## NbWCo₆ (P6̄m2, No. 187)
PET-OMat-S (machine-learned potential) results
lowest Γ-point phonon frequency excluding acoustic modes (imaginary reported as negative): 113.2 cm^-1

## InAlNSb (P3m1, No. 156), +2% [0001] uniaxial strain
DFT (PBE) results
lowest Γ-point phonon frequency excluding acoustic modes (imaginary reported as negative): 63.71 cm^-1